crystal  space group  system  experiment  method  remark  result
Ru2IrRhCo5Pt  Cm  -  -  GGA-PBEsol  -  crystal density 13.35 g cm⁻³; mean nearest-neighbor separation 2.546 Å; unit-cell edge length a 8.421 Å; unit cell dimension b 2.611 Å; c 11.38 Å; angle between the a and c axes of the conventional cell 101.1 degrees
Heusler-type Mn3Si  -  -  ordered moment 0.2 μB (Heusler type, for Mn, Mn II site, approximate)  HSE  -  density of states N(E) averaged over approximately EF ± 0.4 eV 0.327 states/eV per atom; near-EF spin polarization -88.36 %; max. atomic spin moment ms 1.333 μ_B
La4Pt3Cu  Pmm2  Pd substituting for Pt (site 3 of 3), 1 in 12  -  r2SCAN+SOC  doubtful: it includes the strain energy of another functional's geometry  substitution energy E_sub 0.8 eV
rhombohedral C2HfTa  R-3m, no. 166  point defect Zr_{Ta}, on 1 of 7 sublattice sites  -  r²SCAN  -  substitution energy E_sub -0.6 eV
SrZn  -  thin film exposing the (001) face, approximately 12 Å thick, with Si on the outermost Zn sites  -  HSE  doubtful: the cells may differ in a second way, such as a distortion that only some of them made, so their differences needn't come from the stated change  density of states N(E) averaged over approximately EF ± 0.2 eV 0.605 states/eV per atom
monoclinic AuMg8Rh2  C2/m, no. 12  -  -  GGA-PBEsol  -  density of states N(E) averaged over approximately EF ± 0.4 eV 0.355 states/eV per atom; isotropic shear modulus μ (Hill approximation) 27.69 GPa; polycrystalline Young's modulus (Hill) 72.67 GPa; polycrystalline Poisson's ratio ν (Hill average) 0.312; polycrystalline longitudinal sound velocity 4.489 km s⁻¹; vt (polycrystal) 2.346 km s⁻¹
trigonal AgCsF6Zr  P312, no. 149  point defect H_{i}⁰, relative to the pure elements, supercell of 27 atoms  -  SevenNet-l3i5 (machine-learned potential)  -  ΔEf 1.5 eV
trigonal S6Ti2W  P-31m, no. 162  -  -  PET-OMat-S (machine-learned potential)  -  V/N 19 Å3/atom
In3GaS4  P2/m  Te substituting for S (site 1 of 4), 1 in 16  -  DD-RSH-CAM  -  computed width of the largest electronic gap close to EF 2.171 eV; computed gap between the highest occupied and lowest unoccupied levels 2.171 eV
orthorhombic AsHLi2Sr(100)  Cmcm, no. 63  thickness t = 8.4 Å  -  HISS  -  valence band maximum below the vacuum level 4.2 eV
RhPt8  I4/mmm  -  -  rev-vdW-DF2  -  density of states N(E) averaged over approximately EF ± 0.4 eV 1.603 states/eV per atom
orthorhombic Ag2InSr5  Fmmm, no. 69  point defect La_{Sr} (9-fold site), on 1 of 20 sublattice sites  -  rMS-RPBEl  doubtful: it includes the strain energy of another functional's geometry  substitution energy E_sub 0.3 eV
orthorhombic Br3Cl3K2S  Fmm2, no. 42  -  -  HSE  -  V/N 29 Å3/atom
NaCdSb  P4/nmm  Cu substituting for Cd, 1 in 8  -  v2-sregTM  -  computed width of the largest electronic gap close to EF 0.514 eV; computed gap between the highest occupied and lowest unoccupied levels 0.000 eV
tetragonal Co2Si2W(100)  I4/mmm, no. 139  thickness t = 7.0 Å  -  HSE  -  computed band gap 0.0 eV
filled skutterudite LaRu4As12  Im-3  Pt substituting for Ru, 1 in 8  -  r²SCAN  -  density of states N(E) averaged over approximately EF ± 0.4 eV 0.123 states/eV per atom